1. Ni7Ge4 (P-6m2, no. 187): r2SCAN meta-GGA formation energy -0.22 eV per atom